Calculated properties

According to HSE12, Ag2CuSbS4 (space group I-4, tetragonal) has a me* of 0.19 mₑ.

According to hybrid DFT (HSE06), Sr2PbS3 (space group P-3m1, trigonal) has a me* of 0.33 mₑ.